DFT results

Compound & Symmetry & Case & Functional & Remark & Vacuum work function [eV] & measured \\
\hline
S2 Se1 Te5 Ti4 & - & two-dimensional crystal & PBE & doubtful & 4.56 & - \\
Ag2In & R-3m & (11-20) surface, 6.3 Å film & r2SCAN & - & 4.22 & - \\
PtNiSe2 & R3m & sheet, 1 layer & PBE+D3(BJ) & doubtful & 5.03 & - \\
Ag2 As2 Ba1 & No. 139 & (1 0 0)-oriented surface, film thickness 9.0 Å & PBEsol & - & 3.49 & - \\
As1 Ga1 Sc2 Ta2 & No. 22 & (1 1 0)-oriented surface, film thickness 6.8 Å & PBE & - & 3.56 & - \\
Ni1 Si1 V1 & No. 216 & (1 1 0)-oriented surface, film thickness 5.7 Å & PBE & - & 4.36 & - \\
ReFe3 & P63/mmc & (10-10) surface, 8.7 Å film & LDA & doubtful & 4.65 & - \\
tungsten (W) & No. 229 & (1 1 1)-oriented surface, film thickness 5.5 Å & optB86b-vdW & - & 4.40 & work function 4.41 eV (bcc, (111) face) \\
monoclinic NiP2 & C2/c & (001) surface, 12.1 Å film & r2SCAN & - & 5.09 & - \\
Li2 Si3 Zn1 & No. 156 & (11-20)-oriented surface, film thickness 8.1 Å & rSCAN & - & 4.23 & - \\
Mg3 Sn1 & No. 194 & (0001)-oriented surface, film thickness 7.7 Å & LDA & - & 3.45 & - \\
MnP-type NiSi & Pnma & (100) surface, 5.2 Å film & vdW-DF-C09 & - & 4.88 & NiSi (Pnma): work function 4.82 eV \\
HfTiC & R3m & (11-20) surface, 6.3 Å film & LDA & - & 3.41 & - \\
Ca2 P1 & No. 166 & (11-20)-oriented surface, film thickness 6.2 Å & PBEsol & - & 2.81 & - \\
HfTa2ZrNbC5 & Imm2 & (010) surface, 6.8 Å film & PBEsol & - & 3.54 & - \\
As2 La1 Pd2 & No. 139 & (1 0 0)-oriented surface, film thickness 12.7 Å & LDA & - & 4.08 & - \\
TiTaSi4 & P21/m & (010) surface, 3.6 Å film & PBE & - & 4.38 & - \\
cobalt monophosphide (CoP) & No. 62 & (1 0 0)-oriented surface, film thickness 10.0 Å & vdW-DF2 & - & 5.08 & - \\
rhombohedral bismuth & No. 166 & (10-11)-oriented surface, film thickness 7.6 Å & PBE & doubtful & 4.27 & Bi (rhombohedral, R-3m): work function 4.4 eV (photoelectric) \\
Ge7C & Cm & (010) surface, 5.7 Å film & PBE+D3 & - & 4.84 & - \\
titanium monosilicide (TiSi) & - & slab cut parallel to the (010) plane, ~8 Å thick, outermost Ti replaced by Zr & LDA+SOC & - & 3.60 & - \\
Al3 As2 Bi1 & No. 119 & (1 0 0)-oriented surface, film thickness 6.2 Å & RPBE & - & 4.30 & - \\
HfZr2CN2 & Immm & (001) surface, 19.6 Å film & vdW-DF-cx & - & 2.14 & - \\
Hf2 S5 Se1 Ta1 & No. 8 & two-dimensional crystal, 1L nanosheet & PBE & doubtful & 5.10 & - \\
YIn2N3 & P-3m1 & (10-10) surface, 5.9 Å film & PBE & - & 4.88 & - \\
MgCuAl2 & Cmcm & (010) surface, 4.6 Å film & r2SCAN & - & 3.81 & - \\
monoclinic tantalum ditelluride & No. 12 & (0 1 0)-oriented surface, film thickness 3.6 Å & PBE & doubtful & 4.61 & - \\
orthorhombic platinum silicide & - & (1 0 0)-oriented surface, film thickness 11.2 Å & PBEsol & - & 5.06 & PtSi (Pnma): work function 5.4 eV (300 K) \\
Al1 Co1 Mn1 Si1 & No. 216 & (1 1 0)-oriented surface, film thickness 7.9 Å & PBE & doubtful & 4.77 & - \\
zirconium digermanide (ZrGe2) & No. 63 & (0 0 1)-oriented surface, film thickness 3.8 Å & PBEsol & - & 4.31 & - \\
Au1 Bi1 Cu1 Sn1 & No. 156 & (11-20)-oriented surface, film thickness 4.4 Å & r2SCAN & - & 4.46 & - \\
Nb2 S1 Se7 Ta2 & No. 8 & two-dimensional crystal, 1L nanosheet & PBE+D3(BJ) & doubtful & 4.82 & - \\